| compound | theory | closest Sc-Si separation between the central atom and its ligands [Å] | upper end of the range of central Sc to ligand Si distances [Å] | IAO charge on the central Sc [e] | net atomic charge of the central scandium atom by Bader partitioning [e] | intramolecular distance between the two central atoms [Å] |
|---|---|---|---|---|---|---|
| gaseous [Sc(SiMe3)3]2 | PBE0-D3(BJ) | 2.741 | 2.802 | 0.76 | 1.57 | 2.761 |